First-principles data

YScN₂ (yttrium scandium nitride) (space group Pmmn), +1.5% biaxial strain in the (001) plane / PET-OMat-S+D3(BJ) (machine-learned potential) / softest optical mode frequency at q = 0 (negative if unstable): 47.82 cm-1
CGaTa₂ MAX phase (space group P6₃/mmc), -1.2% biaxial strain in the (0001) plane / SevenNet-l3i5 (machine-learned potential) / softest optical mode frequency at q = 0 (negative if unstable): 46.91 cm-1
GeNiPtSi (space group Pmm2), at 7.5 GPa / DFT-PBEsol / softest optical mode frequency at q = 0 (negative if unstable): 138.8 cm-1
Mg3NSb (space group Pm-3m), at 10 GPa / DFT-PBEsol / softest optical mode frequency at q = 0 (negative if unstable): 181.9 cm-1 / double refraction (ne − no): 0.000
AgCu8 (space group I4/mmm), +0.8% biaxial strain in the (001) plane / DFT-PBEsol / softest optical mode frequency at q = 0 (negative if unstable): 64.17 cm-1
intermetallic Mn₃MoRu₂ (space group P4/mmm) / DFT (r2SCAN) (remark: doubtful) / softest optical mode frequency at q = 0 (negative if unstable): 119.5 cm-1
In₂GaSb₃ (indium gallium antimonide) (space group P3m1) / PET-MAD-S 1.6+D3(BJ) (machine-learned potential) / softest optical mode frequency at q = 0 (negative if unstable): 25.03 cm-1
AsLuS₂ (space group Cm) / PET-MAD-S 1.6+D3(BJ) (machine-learned potential) / softest optical mode frequency at q = 0 (negative if unstable): 57.82 cm-1
intermetallic Ta₅Ru (space group C2/m), -3% uniaxial strain along [010] / DFT-PBEsol / softest optical mode frequency at q = 0 (negative if unstable): 119.5 cm-1
intermetallic IrCoZnGa (space group F4̄3m) / MACE-MPA-0 (machine-learned potential) / softest optical mode frequency at q = 0 (negative if unstable): 155.0 cm-1
V₂CuS₄ (vanadium copper sulfide) (space group Imm2), at 5 GPa / MACE-MPA-0 (machine-learned potential) / softest optical mode frequency at q = 0 (negative if unstable): 47.23 cm-1
Na2Pb2S3 (space group C2/m), +0.75% uniaxial strain along [001] / DFT (r2SCAN) / softest optical mode frequency at q = 0 (negative if unstable): 32.12 cm-1 / average electronic part of the relative permittivity: 5.871 / directionally averaged long-wavelength refractive index: 2.423
C₅Si₄Ti (space group Cm) / PET-OMat-S (machine-learned potential) / softest optical mode frequency at q = 0 (negative if unstable): 142.3 cm-1
AgBiS₂ (silver bismuth sulfide) (space group P4̄m2), on the lattice of AgInS2 / DFT-PBEsol / softest optical mode frequency at q = 0 (negative if unstable): -67.68 cm-1
WRu5 (space group P-62m) / PET-OMAD-S (machine-learned potential) / softest optical mode frequency at q = 0 (negative if unstable): 151.6 cm-1
ordered Cd₀.₅Mg₀.₅S (space group Pmn2₁) / r2SCAN+D3(BJ)-ATM / softest optical mode frequency at q = 0 (negative if unstable): 49.29 cm-1 / average electronic part of the relative permittivity: 4.516 / directionally averaged long-wavelength refractive index: 2.125
cubic perovskite FeO₃Sr, +3% biaxial strain in the (110) plane, other dimensions held / DFT-PBEsol / softest optical mode frequency at q = 0 (negative if unstable): 126.8 cm-1
BaLaAgS3 (space group Cmcm), +3% uniaxial strain along [001], other dimensions held / MACE-MPA-0 (machine-learned potential) / softest optical mode frequency at q = 0 (negative if unstable): 39.19 cm-1
RhCuAl2 (space group P4/mmm) / DFT-PBEsol / softest optical mode frequency at q = 0 (negative if unstable): 92.87 cm-1 / ρab (phonon-limited, 300 K): 12.08 μΩ cm / phonon resistivity ρph parallel to c at T = 300 K: 17.44 μΩ cm / λ: 0.499 / electron mean free path at 300 K: 9.093 nm
Cu₂O (copper oxide) (space group Fm3̄m) / rigid-ion Morse (force field) / softest optical mode frequency at q = 0 (negative if unstable): 225.7 cm-1
Pd₃CuAg₂O₆ (palladium copper silver oxide) (space group P2/m) / DFT-PBEsol / softest optical mode frequency at q = 0 (negative if unstable): 84.19 cm-1
B₂Ga₅InP₈ (space group R3m) / DFT (r2SCAN) / softest optical mode frequency at q = 0 (negative if unstable): 41.59 cm-1
AlB2-type B₂Mg, +4.5% shear strain between [1-100] and [11-20] / DFT-PBEsol / softest optical mode frequency at q = 0 (negative if unstable): 323.6 cm-1
GeMg₂N₄Pb (space group Pmn2₁), on the lattice of Mg2SnGeN4 / DFT (r2SCAN) / softest optical mode frequency at q = 0 (negative if unstable): 74.40 cm-1
AgCu₂VSe₄ (silver copper vanadium selenide) (space group P4̄2m) / DFT-PBEsol / softest optical mode frequency at q = 0 (negative if unstable): 58.80 cm-1
Rh3Pt3Au2Zn4 (space group I4/mmm), -2.4% uniaxial strain along [001] / SevenNet-0 (machine-learned potential) / softest optical mode frequency at q = 0 (negative if unstable): 56.31 cm-1
La2CoNiO6 (space group R-3), +3.6% shear strain between [11-20] and [1-100] / DFT-PBEsol (remark: doubtful) / softest optical mode frequency at q = 0 (negative if unstable): 52.97 cm-1
GeHgSe₂ (space group R3m), on the lattice of SnHgSe2 / r2SCAN+rVV10 / softest optical mode frequency at q = 0 (negative if unstable): 27.40 cm-1
Sc₂InAlN₄ (scandium indium aluminum nitride) (space group P3m1), at 8 GPa / DFT-PBEsol / softest optical mode frequency at q = 0 (negative if unstable): 134.9 cm-1 / directionally averaged lattice thermal conductivity κL at 300 K: 24.04 W/(m K) / κL (⊥ c, 300 K): 21.73 W/(m K) / c-axis phonon thermal conductivity κph at T = 300 K: 28.65 W/(m K) / average κL at 300 K (isotopically pure): 24.06 W/(m K)
SrMgAg5 (space group I-4m2) / DFT-PBEsol / softest optical mode frequency at q = 0 (negative if unstable): 66.67 cm-1 / ρab (phonon-limited, 300 K): 9.420 μΩ cm / phonon resistivity ρph parallel to c at T = 300 K: 10.60 μΩ cm / λ: 0.228 / electron mean free path at 300 K: 16.47 nm
Mg2PbSe4 (space group I-42m) / DFT (r2SCAN) / softest optical mode frequency at q = 0 (negative if unstable): 66.22 cm-1
zinc blende CdSe, +1% biaxial strain in the (110) plane / DFT (r2SCAN) / softest optical mode frequency at q = 0 (negative if unstable): 160.2 cm-1 / directionally averaged lattice thermal conductivity κL at 300 K: 9.012 W/(m K) / average κL at 300 K (isotopically pure): 9.311 W/(m K); vs experimental value: unstrained CdSe (P63mc): thermal conductivity = 0.063 W/(cm K) (300 K)